Simulation summary

Crystal & Space group & Case & Method & Formation energy for E$_{F}$ in the middle of the band gap [eV] \\
\hline
La$_{4}$SiO$_{8}$ & Pnma & Cr incorporated on the La sublattice (Cr$_\text{La}$), Wyckoff position 4c at (0.01, 0.25, 0.01), growth conditions giving the defect its lowest formation energy & r2SCAN with HSE06 band edges & 3.32 \\